| crystal | system | theory | remark | ¹⁷O quadrupole coupling constant (C_Q) [MHz] |
|---|---|---|---|---|
| a-InGaZnO₄ (low density, 5.24 g/cc) | O atom (bonded to 1 In, 1 Ga and 1 Zn; 3.36 Å from the defect) at interstitial H (charge +1; as a hydroxyl; nearest metals Ga at 2.4 Å, Ga at 2.5 Å, Ga at 2.5 Å, Ga at 2.6 Å and Zn at 2.8 Å) | LAK on r2SCAN geometries | such values missed their lab check; a learned potential made the glass; the sign means little, as η is near 1 | -3.70 |